{"formula": "cubic samarium vanadium oxide (Sm₂V₂O₇)", "sg": "Fd-3m", "xc": "r²SCAN+U", "calculated density [g/cc]": 6.55, "energy above the convex hull of competing phases [meV atom⁻¹]": 81}
{"formula": "orthorhombic intermetallic Cu₃AgBe₂", "sg": "Imm2", "xc": "r2SCAN", "calculated density [g/cc]": 7.74, "energy above the convex hull of competing phases [meV atom⁻¹]": 106, "cohesive energy (E_coh) [eV/atom]": 3.66, "DOS(EF) [per eV per atom]": 0.29}
{"formula": "monoclinic magnesium indium aluminum oxide (MgInAlO₄)", "sg": "P2/m", "xc": "r2SCAN", "calculated density [g/cc]": 4.92, "energy above the convex hull of competing phases [meV atom⁻¹]": 25, "cohesive energy (E_coh) [eV/atom]": 5.41}
{"formula": "monoclinic Be₉CuMn₄LuAs₁₀", "sg": "Cm", "xc": "r2SCAN", "calculated density [g/cc]": 5.35, "energy above the convex hull of competing phases [meV atom⁻¹]": 44, "cohesive energy (E_coh) [eV/atom]": 3.71}